First-principles data

According to RPBE, hexagonal Ti₃Pb(10-10) surface [P6₃/mmc] (remark: relaxed again into space group Cmcm) has an adsorption energy of H by RPBE of -0.95 eV.